Calculated properties

Hf2Sn2TeS3Se4, sheet / rSCAN (remark: doubtful) / ionization energy 6.21 eV
HfPtSSe₃, two-dimensional (2D) nanosheet / PBEsol (remark: doubtful) / ionization energy 5.37 eV
MoTe2, sheet, +4.8% uniaxial strain along a shortest lattice vector, other dimensions held / PBE0@PBE / ionization energy 5.45 eV
Sc2Sb2S3Te2Se, sheet / PBEsol (remark: doubtful) / ionization energy 4.78 eV
WMoSe₄, two-dimensional (2D) nanosheet, in-plane εxx = εyy = -2% / PBE / ionization energy 5.13 eV
SnO (stannous oxide), two-dimensional (2D) nanosheet / r2SCAN / ionization energy 5.67 eV
InBCO, two-dimensional (2D) nanosheet / PBEsol (remark: doubtful) / ionization energy 7.27 eV
MgCdCl4, sheet / PBEsol / ionization energy 7.87 eV